crystal; space group; method; result
MgFeIr2; No. 225; r2SCAN; mean atomic volume 13.9 A^3/atom
MgTiTa; No. 129; MACE-MPA-0 (machine-learned potential); "VRH shear modulus G 27.92 GPa; VRH Young's modulus 74.23 GPa; C11 96.60 GPa; C12 65.80 GPa; C13 65.02 GPa; C33 75.90 GPa"